Calculated properties

1. orthorhombic Hf5Zn6Zr (Immm): r2SCAN meta-GGA free-carrier plasma frequency 2.47 eV, vF,rms 4.33 ×10⁵ m/s, ρ·λ 36.6 ×10⁻¹⁶ Ω m², ħω_p,min 2.37 eV, maximum plasma frequency 2.54 eV, resistivity scaling figure of merit ρλ for the best axis 34.6 ×10⁻¹⁶ Ω m²
2. cubic CaGaScZn (F-43m): r2SCAN meta-GGA free-carrier plasma frequency 4.15 eV, vF,rms 5.53 ×10⁵ m/s, ρ·λ 17.0 ×10⁻¹⁶ Ω m²